{"formula": "wurtzite GaN", "sg": "P63mc", "case": "Be on Ga's site next to Zn on Ga's site", "xc": "HSE06", "transition level above valence band (-1/-2) [eV]": 1.05, "transition level below conduction band (-1/-2) [eV]": 2.15}